First-principles data

Sc3GeSe2 (Immm, orthorhombic) / HSE12 / volume 20.5 Å³/atom
ZrTi2GeO8 (Cmmm) / PET-OMAD-S (machine-learned potential) / volume 10.7 Å³/atom
AgSnF3 (P1) / PBEsol / volume 15.5 Å³/atom
Ir4YMg (F-43m, cubic) / HSE06 / volume 17.0 Å³/atom
beta-PtO2 (Pnnm) / WC / volume 10.7 Å³/atom
GaAl3C2O2 (Fmm2, orthorhombic), -0.8% uniaxial strain along [010] / SCAN+rVV10 / volume 11.3 Å³/atom
RuSbAs (P21/c, monoclinic) / PBEsol / volume 19.5 Å³/atom
Zn2Ni4ScYSr2 (C222, orthorhombic) / PBEsol / volume 19.2 Å³/atom